An O atom (bonded to 3 In and 1 Zn; 3.10 Å from the defect) at an O vacancy holding one H (charge -1; as H on metal; the missing O was bonded to 1 In, 1 Ga and 2 Zn; nearest metals Zn at 1.6 Å, In at 2.0 Å, In at 2.2 Å, Zn at 2.3 Å and Ga at 3.0 Å) in amorphous In-Ga-Zn-O (In:Ga:Zn = 4:2:3) was studied in LAK on r²SCAN geometries (remark: such values missed their lab check; a learned potential made the glass; it may ionize in a larger cell; metals trap two of the electrons, and in HSE06 such forms are almost never as stable as charge +1), where its quadrupole coupling C_Q of ¹⁷O equals 2.59 MHz.

The reaction NH2* → NH* + H* (decomposition of an adsorbed fragment; the group's H moves to a surface N atom that is three or more bonds from its site, and its N atom bonds to a surface Ga atom that is two bonds from its site) at two bonded surface atoms (Ga-NH2 and N-H) on otherwise clean GaN(11-20) (1.14 nm² cell) was studied in rev-vdW-DF2//r²SCAN+rVV10 (remark: not checked against measurements), where its reaction energy equals 1.53 eV and its reaction energy (to the product, at the best site found) equals 1.39 eV.

the HF-induced splitting of the Si–N bond in a water-solvated silicon nitride cluster (Si(NH2)3-NHSi(OH)3) (plus 3 explicit H2O, etchant conc. 1 M, proceeding associatively) was studied in ωB97M-V/SMD//B3LYP-D4 (remark: this method missed its lab check), where its electronic energy of the reactant complex relative to the separated reactants equals -81.7 kJ/mol, its electronic energy of the first transition state relative to the separated reactants (Si-F forms) equals -58.7 kJ/mol, its electronic energy of the first intermediate relative to the separated reactants (adduct) equals -124.9 kJ/mol, its electronic energy of the second transition state relative to the separated reactants (H transfer) equals -75.9 kJ/mol, its electronic energy of the second intermediate relative to the separated reactants (adduct) equals -108.7 kJ/mol and its electronic energy of the third transition state relative to the separated reactants (H transfer) equals -74.4 kJ/mol.

Within LDA, Ruddlesden-Popper Sr2TiO4 with Sr-site Pb substitution (x = 4/4 per formula unit) (lowest arrangement found, stress-free, space group P21/m, the ideal Ruddlesden-Popper cell's axes a ≤ b, single domain at 0 K and fixed strain) (remark: the same calculation in r2SCAN+rVV10 missed its lab check) is found to have a permittivity between fields of ±1 MV/cm (along a) of 56.3, a polarization induced by 1 MV/cm (along a) of 4.90 μC/cm² and an energy density stored at 1 MV/cm (along a) of 2.43 J/cm³.

gaseous P(vinyl) (name: vinylphosphorus) was studied in PBE0-D3(BJ)//ωB97X-D3(BJ) (remark: not checked against measurements), where its vertical ionization energy equals 9.42 eV, its adiabatic ionization energy (the cation is rearranged) equals 8.76 eV, its adiabatic electron affinity (the anion is rearranged) equals 0.82 eV and its anion vertical detachment energy (the anion is rearranged) equals 1.07 eV.

Within r²SCAN+rVV10, antipolar orthorhombic (Pbca) Hf0.5Zr0.5O2 with Al on 6.25% of the cation sites, Y on 6.25% of the cation sites and compensating vacancies on 3.12% of the O sites (stress-free, one quasi-random Hf14Zr14Al2Y2O62 cell) is found to have a mean Bader charge of Al of 2.60 e, a mean Bader charge of Hf of 2.72 e, a mean Bader charge of Zr of 2.68 e, a mean Bader charge of Y of 2.25 e and a mean Bader charge of O of -1.38 e.

Within PBE0-D3(BJ)//ωB97X-D3(BJ), the product complex (PC) of Si(OCH3)3(CH2CH2CH3)(g) + Si(O)(OSiH3)3(g) → Si(OCH3)3(CH2CH2CH2)(g) + Si(OH)(OSiH3)3(g) (doublet; second reactant: a molecular model of a non-bridging oxygen, which is an Si-O radical; surface modeled: silica) (remark: not checked against measurements) is found to have an enthalpy at 298 K relative to the separated reactants of -137.0 kJ/mol.

cyclo[CH2CH2CH2CH2CH2] adsorbed on Ru(10-15) was studied in r²SCAN+rVV10//rev-vdW-DF2 (remark: the same calculation in rev-vdW-DF2 missed its lab check on binding energies), where its harmonic free energy of adsorption at 10 Pa (200 °C) equals 0.16 eV, its harmonic free energy of adsorption at 10 Pa (300 °C) equals 0.41 eV and its harmonic free energy of adsorption at 10 Pa (400 °C) equals 0.66 eV.

An O atom (bonded to 3 In and 1 Zn at 1.99 to 2.25 Å) in amorphous In-Ga-Zn oxide (In:Ga:Zn = 3:1:2) (defect-free, quenched sample 5) was studied in LAK on r²SCAN geometries (remark: such values missed their lab check; a learned potential made the glass), where its quadrupole coupling C_Q of ¹⁷O equals 1.90 MHz.

gaseous HfMe(NMe2)2 (name: bis(dimethylamido)(methyl)hafnium) was studied in ωB97X-D3(BJ), where its Hf-C distance (center to ligand) equals 2.247 Å, its Hf-N distance (center to ligand) equals 2.029 Å, its smallest C-Hf-N angle equals 117 degrees, its largest C-Hf-N angle equals 120 degrees and its N-Hf-N angle equals 123 degrees.

Within RPBE//rev-vdW-DF2, the reaction CH3C(CH2)NH2* → CH2C(CH2)NH2* + H* on Si-terminated CoSi2(111) (remark: not checked against measurements) is found to have a reaction energy (each species adsorbed separately) of 0.11 eV.

Within r²SCAN, an In atom (bonded to 5 O; 3.12 Å from the defect) at interstitial H (charge +1; as a hydroxyl; nearest metals In at 2.6 Å, In at 2.6 Å, Ga at 2.8 Å, Zn at 3.1 Å and In at 3.1 Å) in amorphous InGaZnO4 with a low mass density of 5.53 g cm⁻³ (remark: such values missed their lab check, which had only other elements; a learned potential made the glass; includes a lasting rearrangement of the glass) is found to have a quadrupole coupling C_Q of ¹¹⁵In of -162 MHz and a field-gradient asymmetry η of 0.61.

Within DD-RSH-CAM, substitutional titanium on the yttrium site in cubic yttrium oxide (space group #206) (Wyckoff 8a site, 6-fold coordinated by O, mean neighbour distance 2.28 Å) (remark: less sure for a partly filled d or f shell; the carriers may be the host's own; a charge may not be stable; the host's gap may be too wide; this method missed its lab check) is found to have a transition level above valence band (0/-1) of 6.24 eV and a transition level below conduction band (0/-1) of 0.84 eV.

Within r²SCAN-D4//ωB97X-D3(BJ), electron-impact cracking of Ni(OH)2 gas to Ni(OH)⁺ + OH + 2e⁻ (remark: not checked against measurements) is found to have a thermochemical threshold energy at 0 K of 12.53 eV.

monoclinic (P21/c) HfO2 with Sc on 6.25% of the cation sites and compensating vacancies on 1.56% of the O sites (clamped to the polar phase's (001) plane at -3% biaxial strain, in its own lowest orientation, one quasi-random Hf30Sc2O63 cell) was studied in LDA (remark: not checked against measurements), where its shortest edge of the pseudocubic cell equals 4.827 Å, its middle edge of the pseudocubic cell equals 5.019 Å and its longest edge of the pseudocubic cell equals 5.337 Å.

Within transition-state theory on HSE06-D3(BJ)//r²SCAN+rVV10, the etch step (*Ge)2(*GeCl)SiCl + HCl(g) → (*Ge)2SiCl2 + *GeHCl (HCl breaking the Si-Ge dimer bond; Ge in place of three of the site's Si neighbours) on Si(100)-(2×1), with one Cl on each dimer atom (1.18 nm² cell) (remark: r2SCAN+rVV10 missed its lab check on barriers) is found to have a log10 of the rate of crossing the barrier in s⁻¹ (from the gas at 1 Torr, per free site, 25 °C) of -25.4, a log10 of the rate of crossing the barrier in s⁻¹ (from the gas at 1 Torr, per free site, 250 °C) of -13.4, a log10 of the rate of crossing the barrier in s⁻¹ (from the gas at 1 Torr, per free site, 600 °C) of -6.9, a log10 of the rate constant of crossing the barrier in s⁻¹ (from the adsorbed state, 25 °C) of -19.2 and a log10 of the rate constant of crossing the barrier in s⁻¹ (from the adsorbed state, 250 °C) of -6.2.

the rubidium–indium neutral-atom pair in isolation (ΔE = E_pair − ΣE_atom, lowest electronic state identified) was studied in scalar-relativistic ωB97M-V (remark: not checked against measurements), where its interaction energy (0.3 Å apart) equals 10742.9 eV, its interaction energy (0.35 Å apart) equals 7333.3 eV, its interaction energy (0.4 Å apart) equals 5160.3 eV, its interaction energy (0.45 Å apart) equals 3638.4 eV, its interaction energy (0.5 Å apart) equals 2646.7 eV and its interaction energy (0.6 Å apart) equals 1516.0 eV.

Hf_i diffusion in beta-silicon nitride (path: the lowest for long-range travel along one line, charge +2) was studied in r²SCAN (remark: the supercell may bias an open shell's anisotropy; not checked against measurements), where its lowest principal value of the saddle's elastic dipole less the ground state's orientation average (positive if it expands the crystal) equals -6.5 eV, its middle principal value of the saddle's elastic dipole less the ground state's orientation average (positive if it expands the crystal) equals -2.4 eV and its highest principal value of the saddle's elastic dipole less the ground state's orientation average (positive if it expands the crystal) equals 6.2 eV.

Within transition-state theory on optB88-vdW//r²SCAN+rVV10, MoOF4 adsorbed on amorphous SiO2 with 4.1 OH per nm² (1.45 nm² cell, gas at 10 Pa) (remark: not checked against measurements; one patch of a glass that a learned potential made; the slab has a lower form) is found to have a log10 of the equilibrium fractional coverage by the intact molecule, ignoring reactions (250 °C) of -4.6.

Within r²SCAN+rVV10, a free-standing HfO2 slab (parent phase: polar orthorhombic Pca21, orientation: (001), cation layers: 4) (c as the polar axis, uptake of 2 H2O per surface plus transfer of 1 H⁺ from the positive to the negative surface, cell area 26 Å²) (remark: not checked against measurements; rough, as the bare film leaves this phase) is found to have an energy change from the bare film (per cell, taking up H2O, negative if favorable) of -6.995 eV.

AlH2(iPr-amd) adsorbed on Cu(111) (iPr-amd: N,N'-diisopropylacetamidinate) was studied in detailed balance with unit sticking on r²SCAN+rVV10//rev-vdW-DF2 (remark: the same calculation in rev-vdW-DF2 missed its lab check on binding energies; some starts fell apart, so it may be short-lived), where its log10 of the desorption rate constant in s⁻¹ (200 °C) equals -5.7, its log10 of the desorption rate constant in s⁻¹ (300 °C) equals -1.6 and its log10 of the desorption rate constant in s⁻¹ (400 °C) equals 1.3.

Within optB88-vdW//rev-vdW-DF2, H2O(ads) → OH(ads) + H(ads) on TiN(100) with mixed N/Ti termination (remark: not checked against measurements) is found to have a reaction energy (each species adsorbed separately) of -0.23 eV.

Within ωB97M-V//ωB97X-D3(BJ), the gas-phase dissociation Al(OEt)2⁺ (rearranged) → Al(OEt) + OEt⁺ (rearranged) (remark: not checked against measurements) is found to have a dissociation energy at 0 K of 2.23 eV.

The reaction [C4H9O3P]H* + Hf(NMe2)4 → [C4H9O3P]Hf(NMe2)3* + HNMe2 (Hf(NMe2)4 = tetrakis(dimethylamido)hafnium) at a full inhibitor layer of butylphosphonic acid (bound by BuPO3H2 + OH* → PC4H10O3* + H2O; 5.4 per nm²), less one molecule per cell, on amorphous Al2O3 surface with an OH density of 7.2 nm⁻² (1.11 nm² supercell, gas pressure 10 Pa) was studied in transition-state theory on optB88-vdW//r²SCAN+rVV10 (remark: not checked against measurements; an upper limit; one patch of a glass that a learned potential made; the reference layer relaxed to a lower form; the slab has a lower form; with estimated vibrations), where its log10 of the reaction probability per collision (250 °C) equals 0.0.